Calculated properties

HSE06+D3(BJ)//r2SCAN+rVV10 gives a lone Fe adatom on an octahedrally coordinated (1T) SnS$_2$ monolayer (remark: the same calculation in r2SCAN+rVV10 missed its lab check on metal adatoms) a ΔE$_{ads}$ from the free atom (negative = exothermic) of -2.837 eV.

HSE06+D3(BJ)//r2SCAN+rVV10 predicts that Ge/wurtzite ZnO(10-10) (single adatom, bare surface) (remark: not checked against measurements; the adatom is metastable, as it's lower once it enters or rearranges the surface) has a ΔE$_{ads}$ from the free atom (negative = exothermic) of -2.630 eV.

rev-vdW-DF2 gives S_1 on clean AlN(10-10) (remark: not checked against measurements) a ΔE$_{ads}$ from the free atom (negative = exothermic) of -3.637 eV.

RPBE gives an Al monomer on Ir(100) (remark: the same calculation in r2SCAN+rVV10 missed its lab check on metal adatoms) a ΔE$_{ads}$ from the free atom (negative = exothermic) of -5.026 eV.

HSE06+D3(BJ)//r2SCAN+rVV10 predicts that Cu/anatase TiO$_2$(101) (single adatom, bare surface) (remark: the same calculation in r2SCAN+rVV10 missed its lab check on metal adatoms; the program warned about an electronic state) has a ΔE$_{ads}$ from the free atom (negative = exothermic) of -1.884 eV.

r2SCAN+rVV10 predicts that a single Zn adatom on α-quartz SiO2(0001) with 9.7 geminal silanols per nm² (remark: this method missed its lab check on metal adatoms; the adatom is only metastable, as it can react with the surface) has a ΔE$_{ads}$ from the free atom (negative = exothermic) of -0.147 eV.

r2SCAN+rVV10 gives a single Au atom adsorbed on W(110) at a biaxial strain of −3% (remark: this method missed its lab check on metal adatoms) a ΔE$_{ads}$ from the free atom (negative = exothermic) of -4.114 eV.

RPBE gives a single adatom of Co on Ta(110) with one quarter of its top-layer sites taken by W (remark: the same calculation in r2SCAN+rVV10 missed its lab check on metal adatoms; functionals disagree on its spin; the added element's arrangement is assumed) a ΔE$_{ads}$ from the free atom (negative = exothermic) of -4.421 eV.

DFT (PBEsol) predicts that a single Co adatom on monolayer h-BN under 3% of biaxial tension (remark: the same calculation in r2SCAN+rVV10 missed its lab check on metal adatoms; a closer site of lower spin may have been missed) has a ΔE$_{ads}$ from the free atom (negative = exothermic) of -1.053 eV.

DFT (PBEsol) gives a single Au adatom on Ru(0001) under 1.5% of biaxial tension (remark: the same calculation in r2SCAN+rVV10 missed its lab check on metal adatoms) a ΔE$_{ads}$ from the free atom (negative = exothermic) of -3.721 eV.

RPBE gives a single adatom of Cu on Al(111) with one quarter of its top-layer sites taken by Ag (remark: the same calculation in r2SCAN+rVV10 missed its lab check on metal adatoms; the added element's arrangement is assumed) a ΔE$_{ads}$ from the free atom (negative = exothermic) of -2.351 eV.

r2SCAN+rVV10 predicts that a single Mn adatom on Pd(111) (remark: this method missed its lab check on metal adatoms; the slab's magnetism may be an artefact) has a ΔE$_{ads}$ from the free atom (negative = exothermic) of -3.829 eV.